{"compound": "intermetallic MgFeAl4", "space_group": "Pmma", "method": "r²SCAN", "states at the Fermi level per eV per atom of its element (Fe 3d)": 0.53, "states at the Fermi level per eV per atom of its element (Al 3p)": 0.16}